According to PBEsol, the (100) surface of Cd3STe2 (space group I-4m2) (4.5 Å film) has an ionization energy of 5.40 eV.
At the vdW-DF-cx level, a 2D sheet of In$_{2}$SSe (space group P-3m1) (4-layer stack) shows an ionization energy of 5.66 eV.